Compound & Space group & System & Functional & Remark & Result \\
\hline
CrZrN2 & C2/m & spins parallel & BLYP & - & magnetic moment per atom 0.60 Bohr magnetons per atom \\
CrCu$_{5}$ & C2/m & - & LDA & - & magnetic moment per atom 0.00 Bohr magnetons per atom \\
indium sesquioxide & Cmc2$_{1}$ & biaxial ε$_{∥}$ = +1.5%, (001) plane & r²SCAN & doubtful & hole effective mass m$_{h}$* harmonically averaged over directions 2.675 m_0 \\
Mg$_{4}$MnCd$_{3}$S$_{4}$Te$_{4}$ & Cm & under uniaxial strain of +4.5% in the [010] direction, other dimensions fixed & PBEsol & doubtful & hole effective mass m$_{h}$* harmonically averaged over directions 0.480 m_0 \\
AlPS$_{2}$Se$_{2}$ & P1 & - & PBEsol & without LO-TO splitting & maximum zone-center phonon frequency (no LO-TO splitting) 516 cm⁻¹ \\
KAlHfTiO$_{6}$ & F$\bar{4}$3m & - & r²SCAN & - & formation energy from the elements -2.41 eV/atom \\
WHf3S4Se4 & Cm & Cm order with 33% unlike pairs & WC & - & theoretical band gap 0.00 eV \\
Mg$_{3}$S$_{2}$Te & Immm & - & B3PW91 & - & theoretical band gap 2.07 eV \\
NiSi$_{2}$P$_{3}$ & Cm & - & OFR2 & doubtful: it includes the strain energy of another functional's geometry & formation energy from the elements -0.24 eV/atom \\
W3SeS & Cmcm & on the lattice of Nb3SeS & r²SCAN & doubtful & density of states within about 0.2 eV of the Fermi energy 0.907 states/eV per atom \\
perovskite lanthanum titanium trioxide & Pnma & uniaxially strained by -1.6% along [001] & PBEsol & - & density of states within about 0.4 eV of the Fermi energy 0.449 states/eV per atom; E$_{strain}$ 1.616 meV per atom; uniaxial stress σ (positive in tension) -2.630 GPa \\
Zr$_{2}$Ni$_{4}$GaSb & P$\bar{3}$m1 & uniaxially strained by -2% along [1$\bar{1}$00] & HSE06 & - & theoretical band gap 0.00 eV \\
ordered Mg$_{0.25}$Hg$_{0.75}$S & R3m & biaxially strained by +4.5% in the (11$\bar{2}$0) plane, cell otherwise fixed & r²SCAN & doubtful: the gap is so narrow that the bands may be crossed or inverted & theoretical band gap 0.14 eV \\
AuNi$_{4}$In & Cmmm & - & PBEsol & - & density of states within about 0.2 eV of the Fermi energy 1.260 states/eV per atom; modulus of rigidity (Hill average) 53.17 GPa; E$_{Hill}$ 145.5 GPa; Poisson's ratio (Voigt–Reuss–Hill average) 0.368; longitudinal acoustic velocity (polycrystalline average) 4.662 km/s; speed of sound (shear waves, polycrystal) 2.129 km/s \\
Ge$_{2}$Sn$_{2}$SeTe$_{3}$ & C2/m & - & MACE-MPA-0 (machine-learned potential) & - & bulk elastic modulus 41 GPa \\
potassium hexafluoroantimonate(V) & R$\bar{3}$ & - & SevenNet-l3i5 (machine-learned potential) & - & cell volume per atom 16.5 Å³ per atom \\